First-principles data

We ran r²SCAN on the (21-30) surface of Hf3TaWSi3N (P6322) and found that its surface energy is 2.36 J/m².

We ran r²SCAN on Al3CuLa4O12 (P-1) and found that its density is 6.67 g/cm³, its energy above competing phases is 28 meV/atom and its cohesive energy is 6.48 eV/atom.